Q: What does r2SCAN meta-GGA give for DyPS₄ (#142) (at 600 K)?
A: The frequency ω at which the normalized cumulative κ_L reaches 50% is 29 cm-1 and the frequency ω at which the normalized cumulative κ_L reaches 90% is 60 cm-1.

Q: What does r2SCAN+rVV10 give for AgAlTeSe (#9) (at 300 K)?
A: The frequency ω at which the normalized cumulative κ_L reaches 50% is 24 cm-1 and the frequency ω at which the normalized cumulative κ_L reaches 90% is 99 cm-1.

Q: What does r2SCAN meta-GGA give for alpha-SrSiO₃ (at 600 K)?
A: The frequency ω at which the normalized cumulative κ_L reaches 50% is 58 cm-1 and the frequency ω at which the normalized cumulative κ_L reaches 90% is 210 cm-1.

Task: estimate the r2SCAN+U result for CaMg₂VF₈ (#65) (at 300 K).
Answer: frequency ω at which the normalized cumulative κ_L reaches 50% 107 cm-1 and frequency ω at which the normalized cumulative κ_L reaches 90% 267 cm-1

Q: What does r2SCAN meta-GGA give for SrSc₄Si₅O₁₇ (#11) (at 600 K)?
A: The frequency ω at which the normalized cumulative κ_L reaches 50% is 63 cm-1 and the frequency ω at which the normalized cumulative κ_L reaches 90% is 326 cm-1.

Task: estimate the r2SCAN+rVV10 result for Nb₂O₅ (#11) (at 600 K).
Answer: frequency ω at which the normalized cumulative κ_L reaches 50% 79 cm-1 and frequency ω at which the normalized cumulative κ_L reaches 90% 558 cm-1

Task: estimate the r2SCAN meta-GGA result for Rb₂HgO₂ (#139) (at 300 K).
Answer: frequency ω at which the normalized cumulative κ_L reaches 50% 39 cm-1 and frequency ω at which the normalized cumulative κ_L reaches 90% 85 cm-1

Q: What does r2SCAN meta-GGA give for Zn₂SnO₄ (#65) (at 600 K)?
A: The frequency ω at which the normalized cumulative κ_L reaches 50% is 70 cm-1 and the frequency ω at which the normalized cumulative κ_L reaches 90% is 230 cm-1.

Q: What does r2SCAN meta-GGA give for Li₇NbO₆ (#146) (at 300 K)?
A: The frequency ω at which the normalized cumulative κ_L reaches 50% is 79 cm-1 and the frequency ω at which the normalized cumulative κ_L reaches 90% is 152 cm-1.

Task: estimate the r2SCAN meta-GGA result for Ba₃LaInO₆ (#167) (at 600 K).
Answer: frequency ω at which the normalized cumulative κ_L reaches 50% 47 cm-1 and frequency ω at which the normalized cumulative κ_L reaches 90% 208 cm-1

Q: What does r2SCAN+U give for GaMoO₃ (#15) (at 300 K)?
A: The frequency ω at which the normalized cumulative κ_L reaches 50% is 58 cm-1 and the frequency ω at which the normalized cumulative κ_L reaches 90% is 159 cm-1.

Q: What does r2SCAN meta-GGA give for Gd6IrO12 (R-3) (at 600 K)?
A: The frequency ω at which the normalized cumulative κ_L reaches 50% is 52 cm-1 and the frequency ω at which the normalized cumulative κ_L reaches 90% is 141 cm-1.

Q: What does r2SCAN meta-GGA give for BaCa(HPO4)2 (P21/c) (at 300 K)?
A: The frequency ω at which the normalized cumulative κ_L reaches 50% is 48 cm-1 and the frequency ω at which the normalized cumulative κ_L reaches 90% is 267 cm-1.

Q: What does r2SCAN+U give for FeTiSbO₆ (#102) (at 600 K)?
A: The frequency ω at which the normalized cumulative κ_L reaches 50% is 87 cm-1 and the frequency ω at which the normalized cumulative κ_L reaches 90% is 254 cm-1.

Task: estimate the r2SCAN meta-GGA result for NbO₂ (#14) (at 300 K).
Answer: frequency ω at which the normalized cumulative κ_L reaches 50% 88 cm-1 and frequency ω at which the normalized cumulative κ_L reaches 90% 251 cm-1

Task: estimate the r2SCAN meta-GGA result for Sm(SO₄)(OH) (#14) (at 300 K).
Answer: frequency ω at which the normalized cumulative κ_L reaches 50% 54 cm-1 and frequency ω at which the normalized cumulative κ_L reaches 90% 162 cm-1